At the LAK on r²SCAN geometries level, a Ga atom (bonded to 6 O; 3.91 Å from the defect) at an O vacancy holding one H (charge +1; as H on metal; the missing O was bonded to 3 In and 1 Ga; nearest metals In at 1.9 Å, In at 2.1 Å, Ga at 2.4 Å, In at 2.4 Å and Ga at 3.3 Å) in non-crystalline InGaZnO₄ (remark: such values missed their lab check; a learned potential made the glass; includes a lasting rearrangement of the glass) shows a C_Q(⁷¹Ga) of 20.8 MHz.